We ran DFT (PBEsol) on Ga5Al2SbAs6 in R3m and found that its volume is 23.7 Å³ per atom. We ran r2SCAN meta-GGA on AgLiO in P4/mmm and found that its volume is 11.9 Å³ per atom.